Calculations on the elementary step Mo((CH3)3CN)2(N(CH3)2)2(ads) → Mo((CH3)3CN)(N(CH3)2)2(ads) + (CH3)3CN(ads) on CO-precovered Mo(110) (4.6 CO nm⁻²) (cell cross-section 1.75 nm^2) with rev-vdW-DF2 yield a Mo-N distance in the transition state (breaking bond) of 3.70 Å, a magnitude of the transition state's imaginary frequency (rigid slab) of 98 cm-1, a net Bader charge on the adsorbate in the transition state of -1.23 e and a zero-point correction to the forward barrier of 0.00 eV.